First-principles data

| Formula | Space group | Case | Theory | Remark | Result |
|---|---|---|---|---|---|
| 4H-ZnS | - | substitutional Ge on the Zn site (Ge_Zn) (site 2 of 2), 1 out of 16 | DFT-PBEsol | - | substitution energy E_sub 2.30 eV |
| (10-10) La3Pd6Zn2Al surface | P-3m1, trigonal | 9.8 Å slab | DFT-PBEsol | - | work function 3.54 eV |
| PdPt2Sb2 | R-3m, rhombohedral | - | DFT-PBEsol | - | frequency of the lowest Γ-point optical mode (negative values denote imaginary frequencies) 75.95 cm-1 |
| (100) wurtzite-derived BeSiN2 surface | - | 12.4 Å slab | hybrid DFT (HSE06) | - | calculated energy band gap 3.79 eV |
| NaNpCO5 | Pmn21, orthorhombic | neutral vacancy on the O sublattice (V_O) (site 1 of 4), 32-atom cell, chemical potentials of the pure elements | SOGGA11 | doubtful: it includes the strain energy of another functional's geometry | E_f 3.82 eV |
| CaMgAl | C2/m, monoclinic | neutral vacancy on the Al sublattice (V_Al), 36-atom cell, chemical potentials of the pure elements | PET-OMAD-S (machine-learned potential) | - | E_f 1.05 eV |
| RbZn2BO3Cl2 | R32, rhombohedral | substitutional Ge on the B site (Ge_B), 1 out of 4 | hybrid DFT (HSE06) | - | calculated HOMO-LUMO gap 2.235 eV; net μ_spin per cell 1 μB; largest atomic spin magnetic moment 0.129 μB |
| LaCu10In | Pmmm, orthorhombic | neutral vacancy on the Cu sublattice (V_Cu) (site 3 of 5), 24-atom cell, chemical potentials of the pure elements | hybrid DFT (HSE06) | doubtful: it includes the strain energy of another functional's geometry | E_f 0.63 eV |